Computed values

| crystal | case | method | remark | ¹⁷O quadrupole coupling C_Q (eQV_zz/h) [MHz] |
|---|---|---|---|---|
| a-InGaZnO₄ | O atom (bonded to 3 Ga and 1 Zn; 2.54 Å from the defect) at interstitial H (charge +1; as a hydroxyl; nearest metals Ga at 2.4 Å, In at 2.6 Å, Ga at 2.8 Å, Ga at 2.9 Å and Zn at 3.0 Å) | HSE06 on r2SCAN geometries | such values missed their lab check; a learned potential made the glass; includes a lasting rearrangement of the glass | -1.89 |